Calculations on a free-standing (011) film of 8 cation layers cut from polar orthorhombic (Pca21) HfO2 (polar axis c, at +3% biaxial strain, bare, faces named by its polarization as cut) with one-shot HSE06 on r²SCAN+rVV10 orbitals and geometries (remark: not checked against measurements) yield a parent-crystal energy at the film's strain, referenced to the bulk monoclinic P21/c phase at zero strain of 132.1 meV per cation.

With r²SCAN+rVV10, we obtain for a free-standing Hf0.5Zr0.5O2 slab (parent phase: tetragonal P42/nmc, orientation: (101), cation layers: 5) (Miller indices referred to a 3.6 × 3.6 × 5.2 Å cell, alternating Hf and Zr planes, under +3% biaxial strain, clean surfaces) (remark: not checked against measurements) a parent-crystal energy at the film's strain, referenced to the bulk monoclinic P21/c phase at zero strain of 135.1 meV per cation.

Calculations on a vacuum-separated ZrO2 (001) slab containing 6 cation planes and constructed from the non-centrosymmetric orthorhombic structure (space group Pca2_1) (polar axis along c, under -1.5% biaxial strain, clean surfaces labeled by the as-cut polarization) with r²SCAN+rVV10 (remark: not checked against measurements) yield a parent-crystal energy at the film's strain, referenced to the bulk monoclinic P21/c phase at zero strain of 57.5 meV per cation.